First-principles data

Crystal & Symmetry & Theory & Hole self-trapping energy [eV] & Depth of the in-gap state of the self-trapped hole [eV] \\
\hline
potassium pertechnetate & Pnma, #62 & r2SCAN & 0.78 & 2.22 \\